formula & system & theory & remark & length of the F-In bond to the substrate [Å] & vertical offset Δz from the highest non-H atom of the pre-adsorption surface [Å] \\
\hline
clean InP(110) & F atom (bonded to In of the surface) of reacted NF3 (split into N (on In and P), 2 × F (on P) and F (on In)), at a coverage of 0.68/nm² & r2SCAN+rVV10 & other products may be lower & 1.99 & 1.1 \\